Computed values

The reaction O-[C3H9Si]* + MoCp2H2 → O-MoH(C5H5)2* + [C3H9Si]H (MoCp2H2 = bis(cyclopentadienyl)dihydridomolybdenum) at a full inhibitor layer of (dimethylamino)trimethylsilane (bound by SiMe3(NMe2) + H* → SiC3H9* + C2H7N; 2.8 per nm²), less one molecule per cell, on amorphous SiO₂ film surface with an areal OH density of 4.1/nm² (cell footprint 1.45 nm²) was studied in optB88-vdW//r2SCAN+rVV10 (remark: not checked against measurements; from a constrained structure, not a true saddle; one patch of a glass that a learned potential made; the slab has a lower form), where its apparent barrier (transition state vs. separated reactants) equals 2.26 eV and its surface reaction barrier starting from the adsorbed state equals 3.19 eV.
The reaction HfCp2Me2 → Hf(C5H5)2Me* + Me* (HfCp2Me2 = bis(cyclopentadienyl)dimethylhafnium) at a full inhibitor layer of trimethoxy(propyl)silane (bound by Si(nPr)(OMe)3 → SiC5H13O2* + CH2O* + ½ H2; 2.0 per nm²) on W (110), bare (cell footprint 1.48 nm²) was studied in rev-vdW-DF2//r2SCAN+rVV10 (remark: not checked against measurements; an unconfirmed saddle; the inhibitors move aside, over an unknown barrier), where its apparent barrier (transition state vs. separated reactants) equals 1.14 eV, its surface reaction barrier starting from the adsorbed state equals 1.85 eV and its ΔE_TS = E_TS(with inhibitor) − E_TS(without inhibitor), best site on each surface equals 3.02 eV.
Within r2SCAN+rVV10, the reaction butanal → butanal* (bound by its C and its O) on amorphous Al2O3 with 7.2 OH per nm² (1.11 nm² cell) (remark: this method missed its lab check on barriers; one patch of a glass that a learned potential made; the slab has a lower form) is found to have an apparent barrier (transition state vs. separated reactants) of -0.64 eV.
Within rev-vdW-DF2//r2SCAN+rVV10, the reaction O-[C3H9Si]* + Hf(OtBu)4 → O-Hf(OtBu)3* + [C3H9Si]OtBu (Hf(OtBu)4 = tetrakis(tert-butoxo)hafnium) at a full inhibitor layer of (dimethylamino)trimethylsilane (bound by SiMe3(NMe2) + H* → SiC3H9* + C2H7N; 2.5 per nm²), less one molecule per cell, on amorphous HfO₂ film surface with an areal OH density of 6.7/nm² (cell footprint 1.19 nm²) (remark: not checked against measurements; an unconfirmed saddle; one patch of a glass that a learned potential made) is found to have an apparent barrier (transition state vs. separated reactants) of 0.91 eV.
Within rev-vdW-DF2 on r2SCAN+rVV10 geometries, the reaction Al-O + NH3 → Al-NH2 + H-O of one molecule with one Al-O bond in Zr₂Al₂O₇ with an amorphous structure (for cleavage of one 1.79 Å bond chosen for its low final-state energy, with attack on Al bound to 4 O and the leaving O bridging 2 Al and 1 Zr at 112° and 135° to the cleaved bond) (remark: barely checked against measurements; a learned potential made the glass; other bonds change too; probably about 0.2 eV too low, to judge by coupled cluster on molecules; the search is unsure in glasses with a metal; the attacked bond doesn't fully break) is found to have a ΔE‡ (relative to the separated gas molecule and glass) of 2.10 eV.
The reaction MoO2Cl2 → MoO2Cl* + Cl* at a full inhibitor layer of (diethylamino)trimethylsilane (bound by SiMe3(NEt2) → C4H10N* + SiC3H9*; 1.3 per nm²) on Mo (110), bare (cell footprint 1.54 nm²) was studied in optB88-vdW//r2SCAN+rVV10 (remark: not checked against measurements; a lower path may exist; the inhibitors move aside, over an unknown barrier; the top may be a constrained point on the way into the layer), where its apparent barrier (transition state vs. separated reactants) equals -0.54 eV.
Within ωB97M-V//r2SCAN+rVV10, the reaction Ru(dmbd)(CO)3 → RuC9H10O3(NH2)* (in which the surface's Si-N bond parts, with what it took from the surface in brackets; Ru(dmbd)(CO)3 = tricarbonyl(2,3-dimethylbutadiene)ruthenium) at a full inhibitor layer of butanal (bound by butanal → C4H8O*; 0.9 per nm²) on amorphous Si3N4 with 4.3 NH2 and 4.3 NH per nm² (1.16 nm² cell) (remark: not checked against measurements; its edge-sharing tetrahedra may be unusually reactive; one patch of a glass that a learned potential made; the slab has a lower form) is found to have an apparent barrier (transition state vs. separated reactants) of 0.82 eV, a surface reaction barrier starting from the adsorbed state of 1.68 eV, a ΔE_TS = E_TS(with inhibitor) − E_TS(without inhibitor), best site on each surface of -0.25 eV and a reaction energy before product desorption, relative to the separated reactants of 0.30 eV.
Within r2SCAN+rVV10, the reaction Ru(EtCp)2 → C14H17Ru* + H* (by C-H scission; Ru(EtCp)2 = bis(ethylcyclopentadienyl)ruthenium) at a full inhibitor layer of hexanethiol (bound by HexSH → C6H13S* + ½ H2; 6.1 per nm²), less one molecule per cell, on Cu (111), bare (cell footprint 1.48 nm²) (remark: not checked against measurements; a higher saddle may lie on the way; an unconfirmed saddle; the inhibitors move aside, over an unknown barrier) is found to have an apparent barrier (transition state vs. separated reactants) of 2.19 eV, a surface reaction barrier starting from the adsorbed state of 2.86 eV and a ΔE_TS = E_TS(with inhibitor) − E_TS(without inhibitor), best site on each surface of 2.24 eV.